## Zr₅Al₂C₃ (zirconium aluminum carbide) (space group R3̄m), -0.8% uniaxial strain parallel to [0001]
PBEsol results
mean transverse strain: 0.160 %

## matlockite (PbFCl) (space group P4/nmm), -1.5% uniaxial strain along [001]
PBEsol results
mean transverse strain: 0.530 %

## RbNaHI (space group P4mm), -1% uniaxial strain parallel to [001]
PBE results
mean transverse strain: 0.153 %

## LuAgZnP₂ (lutetium silver zinc phosphide) (space group P3m1), -1% uniaxial strain parallel to [0001]
PBEsol results
mean transverse strain: 0.263 %

## ordered Sc₀.₅Al₀.₅N (space group P3m1), +3.6% uniaxial strain parallel to [112̄0]
PBE results
mean transverse strain: -1.362 %

## wurtzite AlN (space group P63mc), -1.5% uniaxial strain along [11-20]
PBE results
mean transverse strain: 0.355 %

## Nb₂C (niobium hemicarbide) (space group P3̄m1), -0.75% uniaxial strain parallel to [112̄0]
PBE results
mean transverse strain: 0.230 %

## intermetallic AuCuSn₈ (space group C222), +0.5% uniaxial strain parallel to [010]
PBE results
remark: doubtful: the k-mesh, or the interpolation on it, may be too coarse
mean transverse strain: -0.189 %

## intermetallic Co₃Al (space group P3̄m1), -2% uniaxial strain parallel to [112̄0]
PBE results
mean transverse strain: 0.532 %

## SrGaAl₂Si (strontium gallium aluminum silicide) (space group P3̄m1), +2% uniaxial strain parallel to [11̄00]
r²SCAN results
mean transverse strain: -0.612 %

## TiMoSeS (space group P3m1), -1.5% uniaxial strain parallel to [112̄0]
PBEsol results
mean transverse strain: 0.417 %

## GaVC₂ (gallium vanadium carbide) (space group P3m1), -2.25% uniaxial strain parallel to [0001]
PBE results
mean transverse strain: 0.525 %

## Sr₃ReH₇ (strontium rhenium hydride) (space group P6₃/mmc), +1.5% uniaxial strain parallel to [0001]
PBEsol results
mean transverse strain: -0.365 %

## intermetallic TaNbMo₃ (space group R3m), +2.4% uniaxial strain parallel to [11̄00]
PBE results
mean transverse strain: -0.811 %

## beta-LAH, +1% uniaxial strain parallel to [001]
PBEsol results
mean transverse strain: -0.133 %

## Ta₃TiVC₅ (tantalum titanium vanadium carbide) (space group I4mm), +2.25% uniaxial strain parallel to [001]
PBE results
mean transverse strain: -0.332 %

## W3Mo4 (space group R3m), +1.5% uniaxial strain along [0001]
PBEsol results
mean transverse strain: -0.460 %

## HfWCN (space group P3m1), +0.5% uniaxial strain parallel to [0001]
PBEsol results
mean transverse strain: -0.081 %

## rhombohedral lanthanum aluminum oxide (space group R3̄c), +0.75% uniaxial strain parallel to [112̄0]
PBEsol results
mean transverse strain: -0.211 %

## LiNbO3-type magnesium metasilicate, +1.5% uniaxial strain parallel to [0001]
PBE results
mean transverse strain: -0.236 %

## MnS (manganese monosulfide) (space group P6₃/mmc), -3.6% uniaxial strain parallel to [0001]
PBE results
mean transverse strain: 0.828 %

## intermetallic Ni₅AuSn₂ (space group Amm2), -4.5% uniaxial strain parallel to [010]
PBEsol results
mean transverse strain: 1.583 %

## HfZrTiGeO₈ (space group I4̄), -1.5% uniaxial strain parallel to [001]
PBEsol results
mean transverse strain: 0.337 %

## FeB₂ (iron diboride) (space group P6/mmm), -2.4% uniaxial strain parallel to [0001]
PBEsol results
mean transverse strain: 0.733 %

## ordered Ge₁.₅Si₁.₅N₄ (space group R3), -1.2% uniaxial strain parallel to [0001]
PBEsol results
mean transverse strain: 0.241 %

## CdCrSe₂ (cadmium chromium selenide) (space group R3m), +2% uniaxial strain parallel to [112̄0]
PBEsol results
mean transverse strain: -0.864 %

## RbNiCl3 (space group P63/mmc), +1% uniaxial strain along [0001]
r²SCAN results
mean transverse strain: -0.155 %

## ordered Mg₀.₅Cd₀.₅Te (space group P3m1), -3% uniaxial strain parallel to [112̄0]
LDA results
mean transverse strain: 1.013 %

## intermetallic AgCuSn (space group I4/mmm), +2.4% uniaxial strain parallel to [110]
PBE results
mean transverse strain: -0.701 %

## YLuO3 (space group P63/mmc), -1.2% uniaxial strain along [0001]
PBEsol results
mean transverse strain: 0.271 %

## Fe2P-type barium dichloride, -0.5% uniaxial strain parallel to [112̄0]
PBEsol results
mean transverse strain: 0.176 %

## TaNbCN (space group P3m1), -0.75% uniaxial strain parallel to [0001]
PBEsol results
mean transverse strain: 0.355 %